DFT results

Q: What does PBEsol ΔSCF on r²SCAN+rVV10 geometries give for a surface Mo atom (bonded to 10 Mo, and to 2 Cl and Mo of the adsorbate; 0.3 Å above the adsorbate-free surface's top heavy atom; one of 2 alike) beside reacted MoCl5 (split into ClMo (on Mo) and 4 × Cl (on Mo)) on pristine Mo(110) (adsorbate coverage of 0.89 per nm²) (remark: its lab check passed, but had no case like this; other products may be lower)?
A: The Mo 3d5/2 core-level binding energy (CLBE, Fermi-level reference, aligned to one measured peak) is 227.87 eV and the ΔBE(Mo 3d5/2) vs. the substrate peak is -0.02 eV.

Task: estimate the r²SCAN result for an O atom (bonded to 3 In and 1 Ga at 1.93 to 2.61 Å) in a-In–Ga–Zn–O with cation ratio In:Ga:Zn = 4:1:1 (quenched, defect-free, sample ID 3) (remark: such values missed their lab check; a learned potential made the glass).
Answer: ¹⁷O quadrupole coupling constant (C_Q) 4.78 MHz and EFG tensor asymmetry 0.08

Q: What does r²SCAN give for C on Sb's site in zinc-blende GaSb (space group F-43m) (charge -1)?
A: The on-site IFC of C (isotropic) is 12.2 eV/Å².

Task: estimate the HSE06 + Boltzmann transport with a constant mean free path result for tetragonal Ta5Ge3 (space group I4/mcm) (r²SCAN geometry) (remark: the same calculation in r2SCAN missed its lab check; the mean Hall coefficient's sign depends on the scattering that is assumed).
Answer: n_H(295 K) from the magnitude of the mean Hall coefficient 0.425 ×10²² cm⁻³ and μ_H/λ at 295 K (mean free path λ in nm) 4.85 cm²/(V s)